Simulation summary

formula & functional & remark & distance to the nearest P atom (at the easiest hop's saddle) [Å] & height above the clean surface's outermost atom (at the easiest hop's saddle) [Å] & Bader charge (at the easiest hop's saddle) [e] & magnitude of its Hirshfeld spin moment (at the easiest hop's saddle) [μB] \\
\hline
Os adatom on bare InP(110) & r²SCAN+rVV10 & a lower site may have been missed & 2.16 & 1.18 & -0.24 & 1.83 \\